CuAl2-type Zr2Ni, (101) surface, 4.1 Å thin film | PET-OMAD-S (machine-learned potential) | surface energy: 1.78 J/m²
BaMn2As2 (barium manganese arsenide) (I4/mmm), (101) surface, 3.7 Å thin film | AM05 (remark: not the ground state; doubtful: it includes the strain energy of another functional's geometry) | surface energy: 1.08 J/m²
brookite TiO2 (Pbca), (010) surface, 4.6 Å film | PET-MAD-S 1.6 (machine-learned potential) | surface energy: 0.92 J/m² [measured: TiO2 (brookite, Pbca): mean surface energy 1 J/m² (calorimetry)]
BiSbTe3 (Immm), (100) surface, 6.8 Å film | MACE-MPA-0 (machine-learned potential) | surface energy: 0.24 J/m²
baddeleyite-type hafnia, (001) surface, 10.5 Å thin film | PET-OMat-S+D3(BJ) (machine-learned potential) (remark: doubtful: the cells may differ in a second way, such as a distortion that only some of them made, so their differences needn't come from the stated change) | surface energy: 1.79 J/m²
cubic gallium(III) arsenide, (110) surface, 4.0 Å thin film | vdW-DF-C09 | surface energy: 0.68 J/m² [measured: surface energy 0.86 J/m² (zinc-blende, (110) face)]
scheelite zirconium germanate, (001) surface, 5.3 Å thin film | GGA-PBE (remark: doubtful: it includes the strain energy of another functional's geometry) | surface energy: 0.79 J/m²
FeSb2 (iron diantimonide) (Pnnm), (001) surface, 7.8 Å thin film | GGA-PBEsol (remark: doubtful) | surface energy: 1.30 J/m²